Simulation summary

At the MS1 level, Co substituting for Pt (site 1 of 4) in Pt9ZnIn2 [P4/mmm] (1 in 18) shows a mean density of states in a window of roughly ±0.4 eV centred on EF of 0.648 states/eV per atom, a spin polarization near the Fermi level of -2.40 %, a net spin magnetisation per cell of 2.605 μB and a largest local spin magnetic moment μ_spin of 2.110 μB. According to r²SCAN+rVV10, neutral Cr_i in trigonal MgCrF6 [P312] (24-atom cell) has a calculated largest Eg near the Fermi energy of 2.217 eV and a calculated E_gap (HOMO-LUMO) of 2.217 eV. According to DFT-HSE06, tetragonal Pt3Si [I4/mcm] has a mean density of states in a window of roughly ±0.4 eV centred on EF of 0.240 states/eV per atom. According to SOGGA, neutral v_Zn in monoclinic Y3Zn4Ga4 [C2/m] (33-atom cell, from the pure elements) (remark: doubtful: it includes the strain energy of another functional's geometry) has a defect formation energy of 1.43 eV. According to DFT-HSE06, orthorhombic Zr4C2NO [Cmmm] has a mean density of states in a window of roughly ±0.4 eV centred on EF of 0.225 states/eV per atom, a G_Hill of 169.5 GPa, an E_VRH of 412.3 GPa, a maximum zone-centre phonon frequency ω_max of the modelled cell of 646.8 cm⁻¹, a ΔE_mix vs. Cmmm Zr4C3O and Cmmm Zr4N3O of -12.36 meV atom⁻¹ and a Poisson's ratio (Hill) of 0.216. At the DFT-HSE06 level, Bi_In in chalcopyrite copper indium selenide (1 in 8) shows a calculated largest Eg near the Fermi energy of 0.714 eV and a calculated E_gap (HOMO-LUMO) of 0.714 eV. In the lab, undoped CuInSe2 (chalcopyrite, I-42d) shows a band gap of 1.04 eV. According to LDA+SOC, Ce substituting for Ta (site 2 of 2) in 6R-TaS2 [R3m] (1 in 8) (remark: doubtful: it includes the strain energy of another functional's geometry) has a substitution energy E_sub of 0.76 eV. According to DFT-HSE06, the (001) facet of monoclinic NiAu2 [C2/m] (13.4 Å film) has a calculated Eg of 0.00 eV. At the SevenNet-l3i5 (machine-learned potential) level, monoclinic Li3OsO4 [C2/m] (remark: not the ground state) shows a mean atomic volume of 9.4 Å³/atom. According to DFT-r2SCAN, Sn substituting for P in Ag3PSe4 [P-43n] (1 in 4) has a substitution energy E_sub of -0.35 eV. At the r²SCAN+SOC level, the (11-20) facet of rhombohedral Sc4Pt2AuAg [R-3m] (11.7 Å film) (remark: doubtful: it includes the strain energy of another functional's geometry) shows a γ_surf of 1.24 J/m2. At the rVV10 level, monoclinic TaMo3S4Se4 [Pm] shows a ΔHf of -0.82 eV/atom. At the DFT (LDA) level, Fe_Zn in 2H-zinc monoselenide (25% Fe) shows a net spin magnetisation per cell of 3.918 μB and a largest local spin magnetic moment μ_spin of 3.386 μB. At the r²SCAN0 level, rhombohedral LiAgPb2Cl6 [R3] shows a calculated largest Eg near the Fermi energy of 5.711 eV and a calculated E_gap (HOMO-LUMO) of 5.711 eV. At the DFT-r2SCAN level, Al_Zn (next to 4 Au and 4 Rh) in orthorhombic Rh3AuZn4 [Pmmm] (1 in 16) shows a mean density of states in a window of roughly ±0.4 eV centred on EF of 0.289 states/eV per atom. At the SCAN+rVV10 level, Sn_Sb in tetragonal BaLaSb [I4/mmm] (1 in 10) (remark: doubtful: it includes the strain energy of another functional's geometry) shows a substitution energy E_sub of 0.73 eV. At the DFT-HSE06 level, the (101) facet of tetragonal V5Cr4Ni [P4/mmm] (8.5 Å film) shows a calculated Eg of 0.00 eV. According to GAM, neutral v_Sr in monoclinic Sr2RuFeO6 [C2/m] (40-atom cell) (remark: doubtful: the moment doesn't fit the electron count, so bands are partly filled on this k-mesh) has a net spin magnetisation per cell of 29.33 μB and a largest local spin magnetic moment μ_spin of 3.889 μB. According to r²SCAN+rVV10, AlIn3N3As [Pm] has a mean atomic volume of 16.5 Å³/atom. According to DFT-PBEsol, the (11-20) facet of trigonal CoPtNi2Si5 [P3m1] (3.7 Å film) has a γ_surf of 1.62 J/m2. At the DFT-r2SCAN level, the (010) facet of monoclinic Sc2VC2 [C2/c] (14.5 Å film) shows a mean density of states in a window of roughly ±0.2 eV centred on EF of 0.635 states/eV per atom. At the HSEsol level, RaCo2F6 [P-31m] shows a calculated E_gap (HOMO-LUMO) of 4.799 eV and a largest local spin magnetic moment μ_spin of 2.773 μB. At the DFT-HSE06 level, Al substituting for Ge in Na2BeGeSe4 [I-4] (1 in 4) shows a calculated E_gap (HOMO-LUMO) of 0.000 eV. According to HSEsol, Hg2ZnSTe2 [I-4m2] has a calculated Eg of 0.43 eV.